With r²SCAN+rVV10 with HSE06's edges, we obtain for HfCa2GeO6 (space group P2_1/c, No. 14) (partner: Al(001)) an electron Schottky barrier at the Al(001) contact from r2SCAN+rVV10 with HSE06 band edges of 2.53 eV and a ΦBp at the interface with Al(001) (r2SCAN+rVV10 with HSE06 band edges) of 3.80 eV.
With r²SCAN+rVV10 with HSE06's edges, we obtain for Hf3Ca4GeO12 (space group P-1, No. 2) (partner: Al(001)) an electron Schottky barrier at the Al(001) contact from r2SCAN+rVV10 with HSE06 band edges of 2.27 eV and a ΦBp at the interface with Al(001) (r2SCAN+rVV10 with HSE06 band edges) of 3.64 eV.